formula; system; method; remark; energy difference from the polar Pca2_1 film, E − E_film(Pca2_1) [meV per formula unit]
Pca2₁ HfO2 with La on 6.25% and Nb on 6.25% of the cation sites; film constrained in plane to the (001) net of the polar phase, biaxially strained by +2%, own lowest-energy orientation, alloy modeled by one Hf28La2Nb2O64 SQS; r²SCAN; not checked against measurements; -11.4
tetragonal (P42/nmc) HfO2:Y with Y at a cation-site fraction of 6.25% and compensating V_O at an O-site fraction of 1.56%; film constrained in plane to the (001) net of the polar phase, biaxially strained by -1%, own lowest-energy orientation, alloy modeled by one Hf30Y2O63 SQS; HSE06 on r2SCAN+rVV10 geometries; the same calculation in r2SCAN+rVV10 missed its lab check; 38.7
tetragonal (P42/nmc) HfO2:La with La at a cation-site fraction of 12.5% and compensating V_O at an O-site fraction of 3.12%; film constrained in plane to the (001) net of the polar phase, biaxially strained by +2%, own lowest-energy orientation, alloy modeled by one Hf28La4O62 SQS; LDA; "the same calculation in r2SCAN+rVV10 missed its lab check; the polar phase is strongly distorted; the tetragonal cell is distorted, and is tetragonal only on average"; -21.5
ZrO2, orthorhombic Pbca, antipolar, V_O site fraction 3.12%, uncompensated; coherent with the polar phase's (001) plane at -2% biaxial strain, in its own energetically preferred orientation, Zr32O62 simulation cell; HSE06 on r2SCAN+rVV10 geometries; not checked against measurements; -31.8
Al/Ta co-doped orthorhombic Pbcn HfO2 with 6.25% Al and 6.25% Ta on the cation sites; film constrained in plane to the (001) net of the polar phase, biaxially strained by -2%, own lowest-energy orientation, alloy modeled by one Hf28Al2Ta2O64 SQS; LDA; not checked against measurements; 43.8
polar o-HfO2 with 6.25% of the cations replaced by La and 1.56% of the O sites left vacant as compensation; film constrained in plane to the (001) net of the polar phase, biaxially strained by -2%, own lowest-energy orientation, alloy modeled by one Hf30La2O63 SQS; r²SCAN; not checked against measurements; -22.1
non-polar orthorhombic (Pbcn) HfO2 with Ti on 6.25% of the cation sites; clamped to the polar phase's (001) plane at 0% biaxial strain, in its own lowest orientation, one quasi-random Hf30Ti2O64 cell; r2SCAN+rVV10; not checked against measurements; 64.7
polar o-phase of ZrO2 (Pca2₁); ε_xx = ε_yy = +1% referred to the polar phase's (101) plane, this phase's own lowest-energy orientation; r2SCAN+rVV10; not checked against measurements; -0.4
polar o-HfO2 with 6.25% of the cations replaced by Sc and 1.56% of the O sites left vacant as compensation; film constrained in plane to the (001) net of the polar phase, biaxially strained by -2%, own lowest-energy orientation, alloy modeled by one Hf30Sc2O63 SQS; LDA; not checked against measurements; -26.0
baddeleyite-type (P21/c) HfO2 with 3.12% of O sites left empty and no charge compensation of the vacancies; coherent with the polar phase's (111) plane at +2% biaxial strain, in its own energetically preferred orientation, Hf32O62 simulation cell; r²SCAN; not checked against measurements; -10.5
polar o-Hf0.5Zr0.5O2 with 3.12% of the cations replaced by Ba and 1.56% of the O sites left vacant as compensation; film constrained in plane to the (111) net of the polar phase, biaxially strained by 0%, own lowest-energy orientation, alloy modeled by one Zr16Hf15BaO63 SQS; r2SCAN+rVV10; not checked against measurements; 0.0
lanthanum-doped Hf0.5Zr0.5O2, antipolar orthorhombic phase (Pbca), 12.5% of cation sites doped, 3.12% of oxygen sites vacant as compensation; film constrained in plane to the (111) net of the polar phase, biaxially strained by 0%, own lowest-energy orientation, alloy modeled by one Hf14Zr14La4O62 SQS; r²SCAN; not checked against measurements; 1.3
polar orthorhombic (Pca21) Hf0.5Zr0.5O2 with N on 3.12% of the anion sites and compensating vacancies on 1.56% of the O sites; clamped to the polar phase's (111) plane at -2% biaxial strain, in its own lowest orientation, one quasi-random Hf16Zr16O61N2 cell; r2SCAN+rVV10; not checked against measurements; -0.1
tetragonal (P42/nmc) HfO2 with Sr on 6.25% of the cation sites and compensating vacancies on 3.12% of the O sites; clamped to the polar phase's (111) plane at -2% biaxial strain, in its own lowest orientation, one quasi-random Hf30Sr2O62 cell; PBEsol; "the same calculation in r2SCAN+rVV10 missed its lab check; the tetragonal cell is distorted, and is tetragonal only on average"; -34.4
polar o-HfO2 with 6.25% of the cations replaced by In and 1.56% of the O sites left vacant as compensation; film constrained in plane to the (111) net of the polar phase, biaxially strained by -2%, own lowest-energy orientation, alloy modeled by one Hf30In2O63 SQS; LDA; not checked against measurements; -0.2
scandium-doped ZrO2, antipolar orthorhombic phase (Pbca), 12.5% of cation sites doped, 3.12% of oxygen sites vacant as compensation; film constrained in plane to the (111) net of the polar phase, biaxially strained by 0%, own lowest-energy orientation, alloy modeled by one Zr28Sc4O62 SQS; r²SCAN; "not checked against measurements; the polar phase is strongly distorted"; -1.4